compound & symmetry & case & functional & smallest-magnitude principal value of the ¹⁷O hyperfine tensor [MHz] & ¹⁷O HFC principal value A$_{ii}$ (second largest in magnitude) [MHz] & oxygen-17 hyperfine interaction tensor eigenvalue farthest from zero [MHz] & A$_{iso}$^core(¹⁷O) [MHz] \\
\hline
monoclinic ZrO$_2$ & P2$_1$/c & V$_{O}$-Ga$_{Zr}$ pair, charge +2, spin 1/2, on the O site with 3 Zr at a mean 2.09 Å, about C1 symmetry, nucleus: O with 1 Ga at 1.97 Å and 2 Zr at 2.18 to 2.68 Å, with the most spin & HSE06 & 72.8 & 74.8 & -308 & 110 \\